DFT results

Crystal & Space group & System & Method & Remark & Calculated energy gap [eV] \\
\hline
Zn4AtI7 & Cm & - & HSE12 & - & 2.66 \\
MgCdZnHgSe4 & Pmm2 & - & DD-RSH-CAM & - & 1.73 \\
ordered MgS0.25Se0.5Te0.25 & I-42m & - & optB88-vdW & - & 2.48 \\
C12H10Cl2CdN2O4 & P-1 & - & DSH & - & 5.84 \\
ZnInSbTe & R3m & - & DFT (LDA) & - & 0.24 \\
C14H24N2NiO15P4 & C2/c & - & rVV10 & - & 2.16 \\
Sc3CoPt2 & P4/mmm & +0.75% biaxial strain in the (001) plane & SCAN & - & 0.00 \\
H8Mn3P2O12 & P21/c & - & PBEsol+U & not the ground state & 3.35 \\
C10H20N6NiO8S2 & P-1 & - & DFT (LDA) & - & 1.28 \\
calcium titanate-type MgAl2O4 & - & - & GW (G0W0@r²SCAN) & - & 8.22 \\
ordered Sc0.25In0.25Al0.5N & Cmmm & at 6 GPa & WC & - & 2.05 \\
Sc3AsSeS & Imm2 & -1.5% biaxial strain in the (001) plane, other dimensions held & DFT (r2SCAN) & - & 0.00 \\
Sb2SO5 & Cm & at 5 GPa & DFT-PBEsol & doubtful: it relaxed to a cell whose proportions differ from the given one's by over 8% & 1.93 \\
Nb3Se & Pm-3n & on the lattice of Nb3Te & hybrid DFT (HSE06) & - & 0.00 \\
C2Cl4N3P & Cmcm & - & DD-RSH-CAM & - & 7.33 \\
lead cadmium tin telluride Pb6CdSnTe8 & P2/m & - & HSEsol & - & 0.63 \\
strontium platinum phosphide SrPtP6 & C2/m & - & DFT-PBEsol & doubtful: the gap is so narrow that the bands may be crossed or inverted & 0.12 \\
C32H30O8S2 & P-1 & - & HSE06+D3(BJ) & - & 1.20 \\
cubic Laves phase UOs2 & - & - & hybrid DFT (HSE06) & - & 0.00 \\
LaAlRu2O6 & R3 & - & HSE03 & - & 1.15 \\
B4N2PAs & P3m1 & - & MS-PBEl & - & 0.00 \\
beryllium cadmium mercury selenide BeCdHgSe3 & P3m1 & +1% biaxial strain in the (0001) plane, other dimensions held & hybrid DFT (HSE06) & - & 1.20 \\
Sc-Ru-Zn compound ScRuZn5 & P4/mmm & on the lattice of ScRuAl5 & hybrid DFT (HSE06) & - & 0.00 \\
Co-Pt-Pd compound Co5Pt2Pd & R3m & spins ferromagnetic & DFT-PBEsol & - & 0.00 \\